| compound | space group | case | functional | remark | density of states within about 0.2 eV of the Fermi level [states/eV per atom] |
|---|---|---|---|---|---|
| Ag₃Sb | Pmmn | +2.25% biaxial strain parallel to (010), zero out-of-plane strain | LDA (VWN) | - | 0.252 |
| Sr₂Mg₂Pt₂Si₃Ge | C2 | - | WC | doubtful | 0.371 |
| Pd₃S₂ | R32 | - | WC | - | 0.356 |
| Nb₃Sb | Pm3̄n | at 8 GPa | DFT (PBEsol) | doubtful | 0.562 |